formula; symmetry; case; method; remark; result
tetragonal CoNi₂MgC; P4/mmm; -; r2SCAN; doubtful: the cells may be in different spin or electronic states, so their differences needn't come from the stated change; mean atomic volume 10.7 Å³ per atom
trigonal B₂NP; P3m1; at 16 GPa; r2SCAN; -; lowest ω_opt(Γ) (< 0 if imaginary) 280.1 cm-1